We ran SevenNet-0 (machine-learned potential) on BiLiO₆Ti₂ (Pmm2) (+2.4% axial strain in the [100] direction) and found that its energy relative to the unstrained cell is 1.644 meV/atom and its uniaxial stress, positive in tension is 1.961 GPa. We ran PET-OMAD-S (machine-learned potential) on LaRu₃Si₂ (P6/mmm) (+2.4% biaxial strain parallel to (0001), zero out-of-plane strain) and found that its energy relative to the unstrained cell is 21.66 meV/atom and its mean in-plane stress, positive in tension is 8.099 GPa.